Computed values

CCSD(T)//PBE0-D3(BJ) run on gas-phase reaction ZnMe(OMe) → ZnMe + OMe (remark: not checked against measurements) finished: enthalpy of bond dissociation at 298 K = 378.1 kJ mol⁻¹
r2SCAN-D4//PBE0-D3(BJ) run on gas-phase reaction TiCl3(O2CH) → TiCl3 + O2CH (remark: not checked against measurements) finished: enthalpy of bond dissociation at 298 K = 377.5 kJ mol⁻¹
PBE0-D3(BJ) run on gas-phase reaction BMe2Br → BMeBr + Me (remark: not checked against measurements) finished: enthalpy of bond dissociation at 298 K = 427.3 kJ mol⁻¹, reaction entropy at a temperature of 298 K and a pressure of 1 bar = 165 J/(mol K)
PBE0-D3(BJ) run on the gas-phase reaction SnMe3(NHtBu) → SnMe3 + NHtBu (remark: not checked against measurements) finished: enthalpy of bond dissociation at 298 K = 284.8 kJ mol⁻¹, reaction entropy at a temperature of 298 K and a pressure of 1 bar = 187 J/(mol K)
r2SCAN-D4//PBE0-D3(BJ) run on gas-phase reaction GeFCl3 → GeCl3 + F finished: enthalpy of bond dissociation at 298 K = 487.0 kJ mol⁻¹
ωB97M(2)//PBE0-D3(BJ) run on gas-phase reaction HfF4 → HfF3 + F (remark: not checked against measurements) finished: enthalpy of bond dissociation at 298 K = 660.6 kJ mol⁻¹
r2SCAN-D4//PBE0-D3(BJ) run on gas-phase reaction SiCl4 → SiCl3 + Cl finished: enthalpy of bond dissociation at 298 K = 441.7 kJ mol⁻¹
PBE0-D3(BJ) run on gas-phase reaction V(NH2)4 → V(NH2)3 + NH2 (remark: not checked against measurements) finished: enthalpy of bond dissociation at 298 K = 312.8 kJ mol⁻¹, reaction entropy at a temperature of 298 K and a pressure of 1 bar = 186 J/(mol K)
PBE0-D3(BJ) run on gas-phase reaction InH3(NCMe) → InH3 + MeCN, NCMe: acetonitrile (remark: this method missed its lab check) finished: enthalpy of bond dissociation at 298 K = 50.4 kJ mol⁻¹, reaction entropy at a temperature of 298 K and a pressure of 1 bar = 109 J/(mol K)
ωB97M-V//PBE0-D3(BJ) run on gas-phase reaction GeMe3F → GeMe2F + Me finished: enthalpy of bond dissociation at 298 K = 340.3 kJ mol⁻¹, G(products) − G(reactants) at 298 K and 1 bar = 290 kJ mol⁻¹, G(products) − G(reactants) at 500 K and 1 bar = 255 kJ mol⁻¹, G(products) − G(reactants) at 700 K and 1 bar = 220 kJ mol⁻¹
PBE0-D3(BJ) run on gas-phase reaction Hf(MeCp)(NH2)3 → Hf(MeCp)(NH2)2 + NH2 (remark: not checked against measurements) finished: enthalpy of bond dissociation at 298 K = 410.0 kJ mol⁻¹, reaction entropy at a temperature of 298 K and a pressure of 1 bar = 175 J/(mol K)
PBE0-D3(BJ) run on gas-phase reaction PbCl3 → PbCl2 + Cl finished: enthalpy of bond dissociation at 298 K = 116.3 kJ mol⁻¹, reaction entropy at a temperature of 298 K and a pressure of 1 bar = 119 J/(mol K)